Computed values

BeZn2Se3 [Immm]; PBEsol; volume: 17.1 Å³ per atom